{"compound": "CdHgZn2S4", "space_group": "R3m", "method": "PBEsol", "formation energy [eV atom⁻¹]": -0.57}
{"compound": "NbW2S3Se3", "space_group": "Cm", "system": "two-dimensional crystal, layer number N = 1", "method": "PBE+D3(BJ)", "formation energy [eV atom⁻¹]": -0.73}
{"compound": "PdPt2Ni3Ge2Si", "space_group": "Pm", "method": "r2SCAN", "remark": "doubtful: it includes the strain energy of another functional's geometry", "formation energy [eV atom⁻¹]": -0.44}
{"compound": "WMo2S6", "space_group": "Cm", "method": "PET-OMAD-S+D3(BJ) (machine-learned potential)", "formation energy [eV atom⁻¹]": -1.07}
{"compound": "ordered In0.5Ga0.5S", "system": "two-dimensional crystal", "method": "PBEsol", "formation energy [eV atom⁻¹]": -0.59}
{"compound": "TaMoN", "space_group": "P4/nmm", "method": "r2SCAN", "remark": "doubtful: it includes the strain energy of another functional's geometry", "formation energy [eV atom⁻¹]": -0.89}
{"compound": "Y2Sc3N5", "space_group": "Immm", "method": "LDA", "formation energy [eV atom⁻¹]": -2.43}
{"compound": "Bi4Sb4SeSTe10", "space_group": "P1", "method": "LDA", "formation energy [eV atom⁻¹]": -0.17}
{"compound": "ZrMoS4", "space_group": "Pmmn", "system": "two-dimensional crystal, layer number N = 1", "method": "MACE-MPA-0 (machine-learned potential)", "remark": "doubtful: it includes the strain energy of another functional's geometry", "formation energy [eV atom⁻¹]": -1.06}
{"compound": "AgCoNiAl3", "space_group": "P3m1", "method": "PET-OMat-S (machine-learned potential)", "formation energy [eV atom⁻¹]": -0.35}
{"compound": "In5GaTeSe5", "system": "two-dimensional crystal", "method": "PBE+rVV10L", "remark": "doubtful: it includes the strain energy of another functional's geometry", "formation energy [eV atom⁻¹]": -0.40}
{"compound": "ScGe2SbSe5", "space_group": "P3m1", "method": "PET-OMat-S (machine-learned potential)", "remark": "doubtful: it includes the strain energy of another functional's geometry", "formation energy [eV atom⁻¹]": -0.61}
{"compound": "HfZrH4", "space_group": "Imma", "method": "MACE-MPA-0 (machine-learned potential)", "remark": "doubtful: it relaxed to a cell whose proportions differ from the given one's by over 8%", "formation energy [eV atom⁻¹]": -0.59}
{"compound": "ordered Cd0.75Zn0.25O", "space_group": "C2/m", "method": "MACE-MPA-0 (machine-learned potential)", "formation energy [eV atom⁻¹]": -1.19}
{"compound": "ScTaPb3Ge", "space_group": "C2", "method": "PBE", "formation energy [eV atom⁻¹]": 0.14}
{"compound": "TiSnSe4", "space_group": "C2/m", "method": "rev-vdW-DF2", "formation energy [eV atom⁻¹]": -0.67}